Formula  Symmetry  Case  Method  Surface energy per unit area [J m⁻²]
CaSrN (0001)  No. 166  different surface termination  r²SCAN+rVV10  0.52